Calculated properties

| Compound | Space group | Method | ΔEf [eV/atom] |
|---|---|---|---|
| F48 Ga7 Rh1 Ti8 | P-1 | r²SCAN+U | -3.23 |